First-principles data

crystal  space group  system  functional  result
CdZn3S3Te  P3m1  +1.5% uniaxial strain along [1-100]  DFT-PBEsol  V/N 22.8 A^3/atom
hexagonal AgRbSe  P63/mmc  -  DFT-HSE06  E_f -0.80 eV/atom